{"compound": "trirutile-type magnesium ditantalate", "system": "+1.6% strain along the [001] axis, no transverse cell relaxation", "method": "DFT-PBEsol", "remark": "doubtful: the k-points may have missed a band edge, or a crossing of bands", "mean electron mass [electron masses]": 1.34}